| compound | symmetry | case | functional | remark | substitution energy [eV] |
|---|---|---|---|---|---|
| Ba2TiSnO6 | Pmm2 | P substituting for O (site 1 of 5), 1 in 24 | HSE | - | 7.4 |
| rhombohedral Ag3 Cu2 | R-3m | Pb incorporated on the Ag sublattice (next to 12 Ag), 1 in 21 | MACE-MPA-0 (machine-learned potential) | - | 0.5 |
| trigonal O6 Os1 Sr2 | P-3 | Sc incorporated on the Sr sublattice, 1 in 6 | WC | doubtful: it includes the strain energy of another functional's geometry | -0.5 |
| cubic Al16 Rh7 Ti6 | Fm-3m | Ni incorporated on the Rh sublattice (site 1 of 2), 1 in 7 | GGA-PBEsol | - | 0.5 |
| tetragonal Ge2 Hf3 | P4/mbm | W incorporated on the Hf sublattice (6-fold site), 1 in 18 | r2SCAN+SOC | doubtful: it includes the strain energy of another functional's geometry | 1.8 |
| cubic Ca1 Sn1 Zn1 | F-43m | Ga incorporated on the Sn sublattice, 1 in 8 | r2SCAN+SOC | - | 0.7 |
| In6P3AsSb2 | Pm | Se substituting for P (site 2 of 3), 1 in 6 | r2SCAN+D4 | doubtful: it includes the strain energy of another functional's geometry | -0.1 |
| triclinic Cd4 Hg3 S6 Se1 | P1 | Sb incorporated on the S sublattice (site 6 of 6), 1 in 12 | PET-OMat-S (machine-learned potential) | - | 1.6 |
| tetragonal Ge2 Ni2 Zr1 | I4/mmm | Zn incorporated on the Ge sublattice, 1 in 10 | GGA-PBEsol | - | 1.0 |
| orthorhombic Nb1 Pd2 | Immm | Bi incorporated on the Nb sublattice, 1 in 9 | GGA-PBEsol | - | 1.6 |
| chalcopyrite CdSnP2 | I-42d | Mg substituting for Sn, 1 in 8 | PET-OMat-S (machine-learned potential) | - | 0.5 |
| rhombohedral Hf2 Mg2 Pt3 | R3m | Pb incorporated on the Mg sublattice (13-fold site), 1 in 8 | r2SCAN-L | doubtful: it includes the strain energy of another functional's geometry | 1.6 |
| Li2CaGe | Fm-3m | Cd substituting for Li, 1 in 32 | HSE | doubtful: it includes the strain energy of another functional's geometry | 1.4 |
| TiMo3S5Se3 | P3m1 | P substituting for Se (site 3 of 3), 1 in 9 | PET-OMAD-S (machine-learned potential) | doubtful: it includes the strain energy of another functional's geometry | 0.9 |
| monoclinic HfS3 (hafnium trisulphide) | P2_1/m | Ga incorporated on the S sublattice (site 2 of 3), 1 in 24 | DFT-LDA | doubtful: it includes the strain energy of another functional's geometry | 1.1 |
| α-TiAu | - | Re incorporated on the Ti sublattice, 1 in 16 | DFT-LDA | doubtful: it includes the strain energy of another functional's geometry | 1.6 |
| orthorhombic Mg2SiO4 (dimagnesium silicate) | Cmc2_1 | Cr incorporated on the Si sublattice, 1 in 6 | r2SCAN+rVV10 | - | 2.3 |
| rock-salt ScSe | Fm-3m | Na substituting for Sc, 1 in 16 | PET-MAD-S 1.6 (machine-learned potential) | - | 0.1 |
| In2AlN2As | Imm2 | Ge substituting for In, 1 in 10 | r²SCAN | - | 1.3 |
| monoclinic LuTaO4 (lutetium orthotantalate) | P2/c | Rh incorporated on the Lu sublattice, 1 in 4 | r2SCAN+D3(BJ) | - | 8.9 |
| SC16 gallium monoarsenide | - | Cd incorporated on the Ga sublattice, 1 in 16 | HSE | doubtful: it includes the strain energy of another functional's geometry | 0.9 |
| tetragonal Co8 Pd1 S8 | I4/mmm | Ni incorporated on the Co sublattice, 1 in 16 | r²SCAN | - | -0.1 |
| hexagonal Se6 Ta1 Te2 W3 | P-6m2 | Nb incorporated on the W sublattice (next to 3 Se and 3 Te), 1 in 9 | PET-OMat-S (machine-learned potential) | doubtful: it includes the strain energy of another functional's geometry | -1.1 |
| tetragonal Ir1 Nb1 | P4/mmm | W incorporated on the Ir sublattice, 1 in 16 | r²SCAN | doubtful | 2.0 |